Crystal; Space group; Case; Functional; Remark; Result; measured
Al₂CS; I-42d; -; r²SCAN+D3(BJ); -; theoretical energy band gap 2.1 eV; -
Li4AgCl5; R-3m; -; PBEsol+D3; without LO-TO splitting; top zone-centre optical mode 439 cm⁻¹; -
Ga₆N₂P₂SbAs; P1; at the lattice parameters of Al₆N₂P₂SbAs; r2SCAN; -; mean density of states in a window of roughly ±0.4 eV centred on E_F 0.044 states/eV per atom; -
Cs2BaCaZnSe4; Cm; +3% biaxial strain in the (010) plane; HSE06; -; theoretical energy band gap 2.5 eV; -
HgPb3S4; P-43m; -; r2SCAN; doubtful: the gap is so narrow that the bands may be inverted; electron band mass 0.25 mₑ; -
CdIn₂S₄; I-4; at the lattice parameters of CdGa₂S₄; LDA; -; electron band mass 0.14 mₑ; unstrained CdIn2S4 (Fd-3m): electron mass 0.17 m_e (Faraday effect)
Ag₃Ga; Pm-3m; -; HSE06; -; "mean density of states in a window of roughly ±0.2 eV centred on E_F 0.270 states/eV per atom; average band velocity magnitude at E_F 13.35 10⁵ m/s"; -
Rb4CsH5; R-3m; -; TM; -; enthalpy of formation -0.2 eV per atom; -
NaScIn₂Cl₆; R3; -; optB88-vdW; doubtful; hole conductivity effective mass (directional harmonic mean) 1.032 mₑ; -
Lu₃S₂; R-3m; -; HSE06; without LO-TO splitting; top zone-centre optical mode 285 cm⁻¹; -
LiTaF₆; Fm-3m; at the lattice parameters of LiVF₆; HSE06; -; theoretical energy band gap 8.5 eV; -
InSbTe₃; R3m; -; rVV10; -; mean density of states in a window of roughly ±0.2 eV centred on E_F 0.166 states/eV per atom; -
ZnGa₆SnN₈; P-42m; at the lattice parameters of ZnAl₆SnN₈; HISS; -; theoretical direct band gap 3.235 eV; -
BaCa; Cmmm; -; LDA; without LO-TO splitting; top zone-centre optical mode 132 cm⁻¹; -
InPO₄; Cmmm; +3.6% shear deformation between [010] and [100]; PBEsol; -; theoretical direct band gap 1.186 eV; -
BeZn₂CdTe₄; P-42m; -; PBEsol; -; enthalpy of formation -0.4 eV per atom; -